{"compound": "monoclinic HfO2", "space_group": "P21/c", "system": "N on O's site next to a vacancy of O, in the lowest form on its migration path", "method": "DFT-PBEsol", "remark": "a rival form or path lies close; not checked against measurements", "lowest eigenvalue of the elastic dipole tensor in charge state +1, with the Fermi level at the VBM (positive for lattice expansion) [eV]": -3.1, "intermediate principal value of the elastic dipole tensor (positive = expansive) for charge state +1, Fermi level at the VBM [eV]": 1.7, "highest elastic dipole principal value for the defect with charge +1, Fermi level at the top of the valence band (expansion positive) [eV]": 3.4}
{"compound": "gaseous SiH3(hfac)⁻", "system": "doublet, anion of: (hexafluoroacetylacetonato)silane", "method": "ωB97X-D3(BJ)", "smallest angle between Si–H and Si–O bonds at the same Si atom [deg]": 83, "maximum bond angle θ(H-Si-O) [deg]": 176, "bond angle ∠(O–Si–O) [deg]": 90}
{"compound": "interstitial O in a stack of amorphous Al2O3 between TiN(001) electrodes", "system": "2.0 Å from the electrode's outer plane at interface 2, 8.6×10¹³ per cm²", "method": "DFT-r2SCAN", "remark": "one site in one model; includes a wider rearrangement of the stack; only its sign was checked against measurements", "electron barrier shift (positive for an increase in effective work function) [eV]": 0.08}
{"compound": "the aqueous cleavage of the Si-Cl bond of Si(SiH3)3-Cl (a cluster model of silicon after a halogen's etch) by water (helped by HF)", "system": "3 further explicit waters, etchant at 1 mol/L, associative path", "method": "DLPNO-CCSD(T)/CBS//B3LYP-D4 plus ωB97M-V/SMD solvation", "remark": "this method missed its lab check; the vibrations don't confirm a saddle", "Gibbs free energy of activation ΔG‡ at 25 °C for the greatest climb from the reactants or any previously reached minimum [kJ/mol]": 47.9, "base-10 logarithm of the per-bond Eyring rate in s⁻¹ at 25 °C and an etchant concentration of 1 mol L⁻¹": 4.4}